Calculated properties

Compound & Symmetry & System & Method & Remark & Result \\
\hline
beta-Si$_3$N$_4$ & - & (C$_{\mathrm{Si}}$–B$_{\mathrm{Si}}$) defect complex, charge 0, spin 1/2, about C1 symmetry, nucleus: N with 3 Si at 1.75 to 1.76 Å, 2.78 Å from the atom with the most spin & DD-PBE0 on HSE06 geometries & - & isotropic hyperfine parameter A$_{iso}$ of ¹⁴N 6.19 MHz; dipolar hyperfine coupling T of ¹⁴N (A∥ = A$_{iso}$ + 2T) 3.92 MHz; ¹⁴N quadrupole coupling constant e²qQ/h -1.96 MHz; ∫(ρ↑ − ρ↓) dV over the atom's Voronoi cell 0.067 electrons \\
Si$_2$N$_2$O & Cmc2$_1$ & (V$_{\mathrm{Si}}$–F$_{\mathrm{O}}$) defect complex, charge -2, spin 1/2, about C1 symmetry, nucleus: N with 2 Si at 1.62 Å, 3.11 Å from the atom with the most spin & DD-PBE0 on HSE06 geometries & - & isotropic hyperfine parameter A$_{iso}$ of ¹⁴N 7.72 MHz; dipolar hyperfine coupling T of ¹⁴N (A∥ = A$_{iso}$ + 2T) 1.39 MHz; ∫(ρ↑ − ρ↓) dV over the atom's Voronoi cell 0.026 electrons \\
GaN & - & (F$_{\mathrm{i}}$–O$_{\mathrm{N}}$) defect complex, charge +1, spin 1/2, about C1 symmetry, nucleus: N with 3 Ga at 1.89 to 1.95 Å, with the most spin & DFT-HSE06 & this charge is never the stable one & isotropic hyperfine parameter A$_{iso}$ of ¹⁴N 32.3 MHz; dipolar hyperfine coupling T of ¹⁴N (A∥ = A$_{iso}$ + 2T) 39.2 MHz; ¹⁴N quadrupole coupling constant e²qQ/h 4.12 MHz; nuclear quadrupole coupling asymmetry η 0.03; ∫(ρ↑ − ρ↓) dV over the atom's Voronoi cell 0.815 electrons; N$_s$↑ − N$_s$↓ in the atom's PAW sphere 0.022 electrons \\
AlN & - & N$_{\mathrm{Al}}$ defect, charge +3, spin 1/2, about Cs symmetry, nucleus: N with 3 N at 1.31 to 1.38 Å, part of the defect, 2.82 Å from the atom with the most spin & r²SCAN on HSE06 geometries & in a test radical the isotropic part was over 25% off the all-electron value & isotropic hyperfine parameter A$_{iso}$ of ¹⁴N 2.14 MHz; dipolar hyperfine coupling T of ¹⁴N (A∥ = A$_{iso}$ + 2T) 0.56 MHz \\
BN & F$\bar{4}$3m & V$_{\mathrm{N}}$ defect, charge +2, spin 1/2, about Td symmetry, nucleus: N with 4 B at 1.54 to 1.57 Å, 3.78 Å from the atom with the most spin, mean of 12 alike & r²SCAN on HSE06 geometries & in a test radical the isotropic part was over 25% off the all-electron value & isotropic hyperfine parameter A$_{iso}$ of ¹⁴N 1.14 MHz; dipolar hyperfine coupling T of ¹⁴N (A∥ = A$_{iso}$ + 2T) 0.16 MHz \\